First-principles data

1. beta-gallium(III) oxide, nearest-neighbor Al(Ga)–Oᵢ pair, lowest-energy configuration for each charge state: DFT-r2SCAN (remark: not checked against measurements) P_min (q = 0), lowest principal value of the elastic dipole tensor Pij (P > 0 for expansion) 1.1 eV, intermediate eigenvalue of the elastic dipole tensor in charge state 0 (positive for lattice expansion) 5.5 eV, highest principal component of the elastic dipole tensor, P_max (charge state 0, positive for expansion of the host) 11.9 eV
2. θ-CuAl2 (I4/mcm), Ta on Cu's site: RPBE (remark: not checked against measurements) minimum principal component of the elastic dipole tensor (positive = expansive) 8.1 eV, middle principal value of the elastic dipole tensor Pij (positive = expands the crystal) 8.1 eV, highest principal component of the elastic dipole tensor, P_max (positive for expansion of the host) 9.2 eV